First-principles data

| compound | space group | system | method | remark | result |
|---|---|---|---|---|---|
| NaRhS2 | #166 | - | LDA | doubtful | static dielectric constant κ 15.0 |
| CsRbTe | F-43m | - | PBEsol | - | theoretical energy gap 1.85 eV |
| CaZrPd2 | P4/mmm | - | r2SCAN+rVV10 | doubtful: it includes the strain energy of another functional's geometry | ΔH_f -0.69 eV per atom |
| Mn2GaSi | #71 | - | PBEsol | - | net magnetic moment μ 1.00 μB per atom |
| AlBN2 | #26 | +1% biaxial strain in the (001) plane | r2SCANh | - | theoretical smallest direct gap 5.867 eV |
| Ba2ZnAsSb | #11 | - | PBEsol | doubtful: the gap is so narrow that the bands may be inverted | reciprocal of the direction-averaged inverse hole effective mass 0.169 mₑ |
| AgAuSn8 | C222 | - | SevenNet-0 (machine-learned potential) | - | Debye temperature Θ_D from the average sound velocity 106.3 K |
| LaYNiCu | #38 | - | PET-OMat-S (machine-learned potential) | - | Voigt–Reuss–Hill shear modulus 16.65 GPa; polycrystalline Young's modulus (Hill) 45.63 GPa; ν_VRH 0.370; v_L (polycrystal) 3.528 km s⁻¹; aggregate shear-wave velocity V_S 1.601 km s⁻¹; Debye temperature Θ_D from the average sound velocity 190.7 K |
| Sr3PbO4 | #38 | +1.5% biaxial strain in the (100) plane | r2SCAN | - | distance from Pb to its farthest first-shell neighbor 3.009 Å; ε_⊥ (normal to the (100) plane) -0.844 % |
| VRuSi | I4mm | - | HSE06 | - | theoretical energy gap 0.00 eV |
| Cd4Mg2STe5 | P3m1 | - | PBEsol | - | ΔH_f -0.58 eV per atom |
| ScAsSSe3 | P1 | - | PBEsol | - | Debye temperature Θ_D from the average sound velocity 207.8 K |
| Pb2CaMoO6 | #12 | on the lattice of Ba2CaMoO6 | optB86b-vdW | - | theoretical smallest direct gap 1.711 eV |
| Fr2NbSeCl5 | #107 | - | r2SCAN | - | static dielectric constant κ 6.3 |
| half-Heusler HfPtGe | - | +0.8% biaxial strain in the (111) plane | PET-OMAD-S (machine-learned potential) | - | volume 19.1 Å³/atom |
| K2BrI | R-3m | - | HSE06 | - | theoretical smallest direct gap 4.796 eV |
| K2BeGeTe4 | #82 | +3% biaxial strain in the (001) plane | DD-r2SCANH | - | theoretical smallest direct gap 2.309 eV |
| Ba2Al7Si | #115 | - | PET-OMat-S (machine-learned potential) | - | minimum optical phonon frequency ω_min at the Γ point (imaginary modes negative) 52.19 cm⁻¹ |
| Sc5Ru | #12 | - | r2SCAN | - | DOS near E_F (about ±0.2 eV) 1.121 states/eV per atom |
| Ca3MoO6 | R-3 | - | r2SCAN | - | ΔH_f -2.94 eV per atom |
| Mg2In | #71 | - | r2SCAN | - | ν_VRH 0.320; v_L (polycrystal) 4.179 km s⁻¹; aggregate shear-wave velocity V_S 2.151 km s⁻¹; Debye temperature Θ_D from the average sound velocity 253.7 K |
| Ba4SbI2Cl3 | #8 | - | PBEsol | doubtful: the cell and its end members may not have kept one structure | formation energy referenced to the C2/m phases of Ba4SbI5 and Ba4SbCl5 20.74 meV/atom |
| LuSc3S4F4 | #107 | - | PBEsol | doubtful | static dielectric constant κ 21.0 |
| Pb4SSe2Te | R3m | - | HSE06 | - | theoretical energy gap 0.88 eV |
| TiZrSn2Bi2 | #99 | - | vdW-DF3-opt1 | - | DOS near E_F (about ±0.2 eV) 0.540 states/eV per atom |
| HgN2 | #12 | - | LDA | - | reciprocal of the direction-averaged inverse hole effective mass 0.480 mₑ |
| Cs2CaH2F2 | #139 | - | LDA | - | average electronic part of the relative permittivity 2.901; n_avg (long-wavelength limit, mean over directions) 1.703; extraordinary minus ordinary refractive index -0.011 |
| Zr2N2O | I4/mmm | - | SevenNet-l3i5 (machine-learned potential) | - | minimum optical phonon frequency ω_min at the Γ point (imaginary modes negative) 158.7 cm⁻¹ |
| GeSi2 | #74 | - | HSEsol | - | theoretical energy gap 0.97 eV |
| LiHSe | #40 | - | optPBE-vdW | without LO-TO splitting | highest optical phonon frequency at Γ 2275 cm⁻¹ |
| NaBiHf2O6 | #44 | -2% uniaxial strain along [001] | HSE06 | - | minimum optical phonon frequency ω_min at the Γ point (imaginary modes negative) 32.48 cm⁻¹ |
| BeCd2ZnTe4 | #160 | +2% biaxial strain in the (0001) plane | r2SCAN | without LO-TO splitting | highest optical phonon frequency at Γ 460 cm⁻¹ |